Computed values

1. C$_{6}$H$_{8}$N$_{2}$O$_{2}$ (P2$_{1}$/c, no. 14), under an applied pressure of 4 GPa: r²SCAN+D3(BJ) longest distance from N to its first shell of neighbours 1.364 Å, change in volume -14.51 %
2. Sc$_{8}$C$_{2}$N$_{2}$Se$_{3}$S (C2/m, no. 12), -1.5% (001) biaxial strain: r²SCAN longest distance from N to its first shell of neighbours 2.334 Å, strain normal to the (001) plane 0.808 %
3. Sc$_{3}$HfN$_{4}$ (Cmmm, no. 65), [001] axis strained uniaxially by -3%: r²SCAN longest distance from N to its first shell of neighbours 2.297 Å, mean transverse strain 0.588 %
4. BaMn$_{2}$NP (Cmcm, no. 63): PBEsol (remark: not the ground state) longest distance from N to its first shell of neighbours 1.803 Å
5. C$_{2}$H$_{6}$N$_{10}$S$_{2}$ (P$\bar{1}$, no. 2), under an applied pressure of 4.5 GPa: r²SCAN+D3(BJ) longest distance from N to its first shell of neighbours 1.355 Å, change in volume -13.55 %
6. C$_{3}$H$_{6}$N$_{8}$ (P$\bar{1}$, no. 2): r²SCAN+D3(BJ) longest distance from N to its first shell of neighbours 1.420 Å
7. C$_{8}$H$_{10}$ClN$_{3}$O (P$\bar{1}$, no. 2): r²SCAN+D3(BJ) longest distance from N to its first shell of neighbours 1.347 Å
8. CH$_{3}$SiNO (Pnma, no. 62), -2% (001) biaxial strain: HSE06+D3 longest distance from N to its first shell of neighbours 1.191 Å, strain normal to the (001) plane 1.060 %
9. N (P-1), at 3 GPa: rev-vdW-DF2 longest distance from N to its first shell of neighbours 1.108 Å, change in volume -28.32 %
10. Ta$_{2}$W$_{3}$N$_{5}$ (Amm2, no. 38): r²SCAN longest distance from N to its first shell of neighbours 2.236 Å
11. C28H12F4N4O2S2 (P-1), at 4 GPa: r²SCAN+D3(BJ) longest distance from N to its first shell of neighbours 1.156 Å, change in volume -15.01 %
12. LaTiNO$_{2}$ (I2$_{1}$2$_{1}$2$_{1}$, no. 24): r²SCAN longest distance from N to its first shell of neighbours 1.933 Å